Computed values

formula, symmetry, method, result
orthorhombic GdThPd₂, "Amm2, no. 38", r2SCAN meta-GGA, "ω_p 4.19 eV; root-mean-square Fermi velocity 4.65 ×10⁵ m/s; electrical resistivity times electron MFP 14.1 ×10⁻¹⁶ Ω m²; ω_p,min 3.89 eV; largest principal value of ω_p 4.47 eV; electrical resistivity times electron mean free path (ρ·λ) for transport along the best axis 12.6 ×10⁻¹⁶ Ω m²"
rhombohedral Ag₂GaAl₂, "R-3m, no. 166", r2SCAN meta-GGA, "ω_p 7.27 eV; root-mean-square Fermi velocity 11.6 ×10⁵ m/s; electrical resistivity times electron MFP 11.5 ×10⁻¹⁶ Ω m²; ω_p,min 6.16 eV; largest principal value of ω_p 7.76 eV; electrical resistivity times electron mean free path (ρ·λ) for transport along the best axis 10.5 ×10⁻¹⁶ Ω m²"
tetragonal DyNi₂Si₂, "I4/mmm, no. 139", r2SCAN meta-GGA, "ω_p 5.06 eV; root-mean-square Fermi velocity 4.76 ×10⁵ m/s; electrical resistivity times electron MFP 10.2 ×10⁻¹⁶ Ω m²; ω_p,min 4.58 eV; largest principal value of ω_p 5.91 eV; electrical resistivity times electron mean free path (ρ·λ) for transport along the best axis 8.17 ×10⁻¹⁶ Ω m²"
monoclinic SrLa₃P₄, "P2/c, no. 13", r2SCAN+rVV10, "ω_p 2.53 eV; root-mean-square Fermi velocity 2.88 ×10⁵ m/s; electrical resistivity times electron MFP 23.5 ×10⁻¹⁶ Ω m²; ω_p,min 2.38 eV; largest principal value of ω_p 2.65 eV; electrical resistivity times electron mean free path (ρ·λ) for transport along the best axis 22.0 ×10⁻¹⁶ Ω m²"
orthorhombic Sc₃Fe, "Cmcm, no. 63", r2SCAN meta-GGA, "ω_p 1.45 eV; root-mean-square Fermi velocity 1.52 ×10⁵ m/s; electrical resistivity times electron MFP 39.4 ×10⁻¹⁶ Ω m²; ω_p,min 1.27 eV; largest principal value of ω_p 1.67 eV; electrical resistivity times electron mean free path (ρ·λ) for transport along the best axis 30.5 ×10⁻¹⁶ Ω m²"
hexagonal La₃Mg₂Rh₃, "P6₃/mcm, no. 193", r2SCAN meta-GGA, "ω_p 3.11 eV; root-mean-square Fermi velocity 3.83 ×10⁵ m/s; electrical resistivity times electron MFP 21.1 ×10⁻¹⁶ Ω m²; ω_p,min 2.70 eV; largest principal value of ω_p 3.79 eV; electrical resistivity times electron mean free path (ρ·λ) for transport along the best axis 15.1 ×10⁻¹⁶ Ω m²"
rhombohedral MnRh₄Ga₃, "R-3m, no. 166", r2SCAN meta-GGA, "ω_p 4.21 eV; root-mean-square Fermi velocity 7.44 ×10⁵ m/s; electrical resistivity times electron MFP 21.8 ×10⁻¹⁶ Ω m²; ω_p,min 3.85 eV; largest principal value of ω_p 4.38 eV; electrical resistivity times electron mean free path (ρ·λ) for transport along the best axis 20.5 ×10⁻¹⁶ Ω m²"
triclinic CePt₅Sb, "P-1, no. 2", r2SCAN meta-GGA, "ω_p 1.42 eV; root-mean-square Fermi velocity 1.63 ×10⁵ m/s; electrical resistivity times electron MFP 44.8 ×10⁻¹⁶ Ω m²; ω_p,min 1.25 eV; largest principal value of ω_p 1.57 eV; electrical resistivity times electron mean free path (ρ·λ) for transport along the best axis 37.5 ×10⁻¹⁶ Ω m²"
tetragonal Mg₅AgGa₄, "P4/mmm, no. 123", r2SCAN meta-GGA, "ω_p 8.56 eV; root-mean-square Fermi velocity 13.1 ×10⁵ m/s; electrical resistivity times electron MFP 9.25 ×10⁻¹⁶ Ω m²; ω_p,min 7.76 eV; largest principal value of ω_p 8.93 eV; electrical resistivity times electron mean free path (ρ·λ) for transport along the best axis 8.65 ×10⁻¹⁶ Ω m²"
tetragonal CaZrP, "P4/nmm, no. 129", r2SCAN meta-GGA, "ω_p 3.03 eV; root-mean-square Fermi velocity 5.61 ×10⁵ m/s; electrical resistivity times electron MFP 30.4 ×10⁻¹⁶ Ω m²; ω_p,min 0.76 eV; largest principal value of ω_p 3.67 eV; electrical resistivity times electron mean free path (ρ·λ) for transport along the best axis 20.8 ×10⁻¹⁶ Ω m²"
monoclinic Zr₅Te, "C2/m, no. 12", r2SCAN meta-GGA, "ω_p 3.37 eV; root-mean-square Fermi velocity 3.33 ×10⁵ m/s; electrical resistivity times electron MFP 15.4 ×10⁻¹⁶ Ω m²; ω_p,min 2.96 eV; largest principal value of ω_p 3.55 eV; electrical resistivity times electron mean free path (ρ·λ) for transport along the best axis 13.4 ×10⁻¹⁶ Ω m²"
cubic ScRhIrAl, "F-43m, no. 216", r2SCAN meta-GGA, ω_p 2.53 eV; root-mean-square Fermi velocity 6.54 ×10⁵ m/s; electrical resistivity times electron MFP 52.1 ×10⁻¹⁶ Ω m²
hexagonal BiNi₂Te₂, "P6₃/mmc, no. 194", r2SCAN+rVV10, "ω_p 3.88 eV; root-mean-square Fermi velocity 4.87 ×10⁵ m/s; electrical resistivity times electron MFP 16.6 ×10⁻¹⁶ Ω m²; ω_p,min 2.76 eV; largest principal value of ω_p 4.33 eV; electrical resistivity times electron mean free path (ρ·λ) for transport along the best axis 13.6 ×10⁻¹⁶ Ω m²"
Na2MnVSe4, P2/m, r2SCAN meta-GGA, "ω_p 1.27 eV; root-mean-square Fermi velocity 2.01 ×10⁵ m/s; electrical resistivity times electron MFP 67.2 ×10⁻¹⁶ Ω m²; ω_p,min 0.78 eV; largest principal value of ω_p 1.59 eV; electrical resistivity times electron mean free path (ρ·λ) for transport along the best axis 45.1 ×10⁻¹⁶ Ω m²"
rhombohedral La₈SiAs₃Te₄, "R-3m, no. 166", r2SCAN+rVV10, "ω_p 3.45 eV; root-mean-square Fermi velocity 6.04 ×10⁵ m/s; electrical resistivity times electron MFP 25.7 ×10⁻¹⁶ Ω m²; ω_p,min 3.14 eV; largest principal value of ω_p 3.59 eV; electrical resistivity times electron mean free path (ρ·λ) for transport along the best axis 24.0 ×10⁻¹⁶ Ω m²"
tetragonal ScCoC₂, "P4/nmm, no. 129", r2SCAN meta-GGA, "ω_p 2.81 eV; root-mean-square Fermi velocity 5.16 ×10⁵ m/s; electrical resistivity times electron MFP 32.4 ×10⁻¹⁶ Ω m²; ω_p,min 2.50 eV; largest principal value of ω_p 3.34 eV; electrical resistivity times electron mean free path (ρ·λ) for transport along the best axis 24.5 ×10⁻¹⁶ Ω m²"
Hf2IrAu, P4/mmm, r2SCAN meta-GGA, "ω_p 5.56 eV; root-mean-square Fermi velocity 5.62 ×10⁵ m/s; electrical resistivity times electron MFP 9.27 ×10⁻¹⁶ Ω m²; ω_p,min 2.78 eV; largest principal value of ω_p 6.52 eV; electrical resistivity times electron mean free path (ρ·λ) for transport along the best axis 6.89 ×10⁻¹⁶ Ω m²"
orthorhombic Sr₄Au₃Zn, "Pmm2, no. 25", r2SCAN meta-GGA, "ω_p 3.70 eV; root-mean-square Fermi velocity 5.37 ×10⁵ m/s; electrical resistivity times electron MFP 21.1 ×10⁻¹⁶ Ω m²; ω_p,min 2.97 eV; largest principal value of ω_p 4.50 eV; electrical resistivity times electron mean free path (ρ·λ) for transport along the best axis 15.1 ×10⁻¹⁶ Ω m²"
orthorhombic MoCrCo, "Imma, no. 74", r2SCAN meta-GGA, "ω_p 3.21 eV; root-mean-square Fermi velocity 2.78 ×10⁵ m/s; electrical resistivity times electron MFP 14.3 ×10⁻¹⁶ Ω m²; ω_p,min 3.04 eV; largest principal value of ω_p 3.36 eV; electrical resistivity times electron mean free path (ρ·λ) for transport along the best axis 13.2 ×10⁻¹⁶ Ω m²"
orthorhombic Pd₅Ga₂, "Pnma, no. 62", r2SCAN meta-GGA, "ω_p 3.00 eV; root-mean-square Fermi velocity 4.50 ×10⁵ m/s; electrical resistivity times electron MFP 26.0 ×10⁻¹⁶ Ω m²; ω_p,min 2.71 eV; largest principal value of ω_p 3.16 eV; electrical resistivity times electron mean free path (ρ·λ) for transport along the best axis 23.8 ×10⁻¹⁶ Ω m²"
monoclinic Fe₂Ni₃Ir, "P2₁/m, no. 11", r2SCAN meta-GGA, "ω_p 4.42 eV; root-mean-square Fermi velocity 4.37 ×10⁵ m/s; electrical resistivity times electron MFP 13.6 ×10⁻¹⁶ Ω m²; ω_p,min 4.24 eV; largest principal value of ω_p 4.76 eV; electrical resistivity times electron mean free path (ρ·λ) for transport along the best axis 12.5 ×10⁻¹⁶ Ω m²"
Eu3IrO7, Cmcm, r2SCAN meta-GGA, "ω_p 0.59 eV; root-mean-square Fermi velocity 0.56 ×10⁵ m/s; electrical resistivity times electron MFP 89.1 ×10⁻¹⁶ Ω m²; ω_p,min 0.49 eV; largest principal value of ω_p 0.74 eV; electrical resistivity times electron mean free path (ρ·λ) for transport along the best axis 59.2 ×10⁻¹⁶ Ω m²"
trigonal Ba₃Bi₂ThO₉, "P-3m1, no. 164", r2SCAN meta-GGA, "ω_p 0.84 eV; root-mean-square Fermi velocity 4.54 ×10⁵ m/s; electrical resistivity times electron MFP 334 ×10⁻¹⁶ Ω m²; ω_p,min 0.40 eV; largest principal value of ω_p 0.98 eV; electrical resistivity times electron mean free path (ρ·λ) for transport along the best axis 245 ×10⁻¹⁶ Ω m²"
monoclinic Ni₅Pt₆In, "P2/m, no. 10", r2SCAN meta-GGA, "ω_p 4.92 eV; root-mean-square Fermi velocity 3.95 ×10⁵ m/s; electrical resistivity times electron MFP 11.6 ×10⁻¹⁶ Ω m²; ω_p,min 4.52 eV; largest principal value of ω_p 5.24 eV; electrical resistivity times electron mean free path (ρ·λ) for transport along the best axis 10.6 ×10⁻¹⁶ Ω m²"